crystal; theory; remark; result
Fm-3m Pd(100) on P4/nmm SrTiN2(001); r2SCAN+rVV10; this method failed a lab check: work of separation; interface separation energy 1.79 J/m²
hexagonal Hf₂S(0001)/orthorhombic GeSe(100) stack; r2SCAN+rVV10; this method failed a lab check: work of separation; interface separation energy 2.95 J/m²
C2/m Y2Si2O7(110) on R-3c InF3(10-11); r2SCAN+rVV10; -; "interface separation energy 1.78 J/m²; shortest interfacial contact distance 2.08 Å; interface dipole potential -2.14 eV"
Fm-3m RbF(100) on F-43m ScNiSb(100); r2SCAN+rVV10; -; "interface separation energy 0.559 J/m²; shortest interfacial contact distance 2.00 Å; interface dipole potential -2.51 eV"
hexagonal Ta₂GaC(0001)/orthorhombic Pt₂Ge₃(100) stack; r2SCAN+rVV10; -; "interface separation energy 4.22 J/m²; shortest interfacial contact distance 2.63 Å; contact potential difference (CPD) 0.531 eV"
monoclinic HfS₃(001)/cubic MgS(100) stack; r2SCAN+rVV10; -; "interface separation energy 0.305 J/m²; shortest interfacial contact distance 3.26 Å; interface dipole potential -0.236 eV"
fcc Rh(110)/hexagonal Nb₃Te₄(10-10) stack; r2SCAN+rVV10; -; "interface separation energy 2.99 J/m²; shortest interfacial contact distance 2.59 Å; contact potential difference (CPD) 0.863 eV"
cubic BaZrO₃(110)/orthorhombic BaSiO₃(001) stack; r2SCAN+rVV10; -; "interface separation energy 0.780 J/m²; shortest interfacial contact distance 2.27 Å; interface dipole potential 1.33 eV"
M'-GdTaO₄(001)/cubic GaAs(110) stack; r2SCAN+rVV10; -; "interface separation energy 0.815 J/m²; shortest interfacial contact distance 1.94 Å; interface dipole potential -0.487 eV"
tetragonal SnO(001)/cubic AlP(110) stack, lattice match 2; r2SCAN+rVV10; -; "interface separation energy 0.568 J/m²; shortest interfacial contact distance 2.75 Å; interface dipole potential -0.860 eV"
Pmc21 AlGaN2(100) [wurtzite (11-20)] on Fm-3m LiBr(110); r2SCAN+rVV10; -; "interface separation energy 0.877 J/m²; shortest interfacial contact distance 1.91 Å; interface dipole potential 0.513 eV"
Cmcm Pd3Te2(010) on Im-3m W(110); r2SCAN+rVV10; -; "interface separation energy 3.29 J/m²; shortest interfacial contact distance 2.57 Å; contact potential difference (CPD) -0.134 eV"
pyrochlore Bi₂Ru₂O₇(111)/trigonal PtSe₂(0001) stack; r2SCAN+rVV10; -; "interface separation energy 0.776 J/m²; shortest interfacial contact distance 2.62 Å; contact potential difference (CPD) -1.20 eV"
rhombohedral RbTmO₂(0001)/TiO₂(110) [P4₂/mnm] stack; r2SCAN+rVV10; -; "interface separation energy 0.547 J/m²; shortest interfacial contact distance 3.05 Å; interface dipole potential -3.80 eV"
fluorite-type PrH₂(111)/sulvanite-type Cu₃TaTe₄(110) stack; r2SCAN+rVV10; this method failed a lab check: work of separation; interface separation energy 0.834 J/m²
A15 Nb₃Au(110)/brownmillerite-type Ca₂Al₂O₅(010) stack; r2SCAN+rVV10; this method failed a lab check: work of separation; interface separation energy 2.33 J/m²
C2/m AlWO4(20-1) on F-43m GaAs(110); r2SCAN+rVV10; -; "interface separation energy 0.452 J/m²; shortest interfacial contact distance 1.84 Å; interface dipole potential 1.14 eV"
hexagonal LaGa₂(10-12)/cubic NbO(100) stack; r2SCAN+rVV10; -; "interface separation energy 2.60 J/m²; shortest interfacial contact distance 2.66 Å; contact potential difference (CPD) 0.815 eV"
tetragonal Sn(101)/hexagonal PtSb(10-10) stack, lattice match 3; r2SCAN+rVV10; -; "interface separation energy 1.29 J/m²; shortest interfacial contact distance 2.75 Å; contact potential difference (CPD) -0.534 eV"
rhombohedral CaCN₂(11-20)/tetragonal Ga₂Te₅(101) stack; r2SCAN+rVV10; -; "interface separation energy 0.512 J/m²; shortest interfacial contact distance 1.95 Å; interface dipole potential -1.25 eV"
cubic LuMg(110)/orthorhombic Ca₂Ga₂O₅(010) stack; r2SCAN+rVV10; this method failed a lab check: work of separation; interface separation energy 2.87 J/m²
F-43m ZnSe(100) on Pm-3m BaSnO3(100), fit 2; r2SCAN+rVV10; -; "interface separation energy 1.20 J/m²; shortest interfacial contact distance 1.91 Å; interface dipole potential -0.121 eV"
tetragonal MoO₂(001)/wurtz-stannite AgCd₂GaS₄(100) stack; r2SCAN+rVV10; this method failed a lab check: work of separation; interface separation energy 1.10 J/m²
hexagonal Ti(10-11)/cubic SrHg(100) stack; r2SCAN+rVV10; -; "interface separation energy 2.59 J/m²; shortest interfacial contact distance 2.71 Å; contact potential difference (CPD) 0.167 eV"
fluorite-type PtIn₂(111)/WC-type MoP(0001) stack, lattice match 3; r2SCAN+rVV10; -; "interface separation energy 2.76 J/m²; shortest interfacial contact distance 2.62 Å; contact potential difference (CPD) -0.0332 eV"
Im-3m Li(100) on P4/mmm FePd(001); r2SCAN+rVV10; -; "interface separation energy 2.42 J/m²; shortest interfacial contact distance 2.56 Å; contact potential difference (CPD) -1.61 eV"
B2 TiTc(111)/fcc Au(111) stack, lattice match 2; r2SCAN+rVV10; -; "interface separation energy 3.65 J/m²; shortest interfacial contact distance 2.64 Å; contact potential difference (CPD) -1.47 eV"
orthorhombic Sr₂Ta₂O₇(010)/tetragonal AlInAs₂(100) [zincblende (110)] stack; r2SCAN+rVV10; -; "interface separation energy 1.05 J/m²; shortest interfacial contact distance 1.89 Å; interface dipole potential -1.99 eV"
hexagonal AlN(11-20)/rhombohedral ZnSnF₆(01-12) stack; r2SCAN+rVV10; -; "interface separation energy 2.22 J/m²; shortest interfacial contact distance 1.74 Å; interface dipole potential -2.88 eV"
orthorhombic Y₃Ge₄(001)/orthorhombic MgGeN₂(010) stack; r2SCAN+rVV10; this method failed a lab check: work of separation; interface separation energy 1.86 J/m²
tetragonal WO₃(001)/tetragonal Ca₂ZnN₂(001) stack; r2SCAN+rVV10; -; "interface separation energy 0.914 J/m²; shortest interfacial contact distance 2.29 Å; interface dipole potential 4.22 eV"
Pm-3m LaAlO3(110) on F-43m ZnS(110); r2SCAN+rVV10; -; "interface separation energy 1.38 J/m²; shortest interfacial contact distance 1.99 Å; interface dipole potential -1.49 eV"